Simulation summary

crystal; symmetry; case; functional; remark; volume per atom [Å^3/atom]
Y2Ag; P-62m; at 2 GPa; r2SCAN meta-GGA; -; 26.7
RuPt2NiAl4; Cmmm; -1% biaxial strain in the (010) plane; r2SCAN meta-GGA; -; 13.3
Sr2PdAuIn4; Amm2; -; HSE06 hybrid DFT; -; 25.4
Cu4MnTe4; I-42m; -; DFT (PBEsol); -; 22.4
Ti₂Mn₂VFeAl₂; P4̄m2; -; DFT (PBEsol); doubtful; 13.0
Li9Mg2CoO3; P-3m1; -; DFT (PBEsol); -; 12.6
ScInSe₂; P3̄m1; -; r2SCAN meta-GGA; -; 26.0
Mg₂ZnAs₂; Ibam; -1.5% uniaxial strain along [001]; DFT (PBEsol); -; 19.4
BaTiS₄; C2/c; -; DFT (PBEsol); -; 26.9
AlBrI₂; P1̄; at 4 GPa; rev-vdW-DF2; -; 30.9
ZrMo₂SiC₄; P3m1; -; r2SCAN meta-GGA; -; 12.9
InB₃N₃P; Amm2; at 2 GPa; GFN1-xTB (tight binding); -; 15.0
ZrAu₂Al; P6₃/mmc; -1.6% biaxial strain in the (0001) plane; MACE-MPA-0 (machine-learned potential); -; 18.3
Ag3TaSSe3; R3m; +1% biaxial strain in the (11-20) plane; HSE06 hybrid DFT; -; 30.9
La2Pt2SiGe3; Amm2; -1.5% uniaxial strain along [001]; DFT (PBEsol); -; 20.2
C₂H₆N₁₀S₂; P1̄; -; HSE06+D3; -; 10.7